First-principles data

Within G0W0@ωB97X-D3(BJ)//ωB97X-D3(BJ), gaseous CoF(iPr-amd) (name: (N,N'-diisopropylacetamidinato)fluorocobalt) (remark: not checked against measurements) is found to have a binding energy of occupied level 37 counted down from the HOMO, degenerate levels counted once of 15.3 eV, a binding energy of occupied level 38 counted down from the HOMO, degenerate levels counted once of 15.5 eV, a binding energy of occupied level 39 counted down from the HOMO, degenerate levels counted once of 15.7 eV, a binding energy of occupied level 40 counted down from the HOMO, degenerate levels counted once of 15.7 eV, a binding energy of occupied level 41 counted down from the HOMO, degenerate levels counted once of 16.5 eV and a binding energy of occupied level 42 counted down from the HOMO, degenerate levels counted once of 16.6 eV.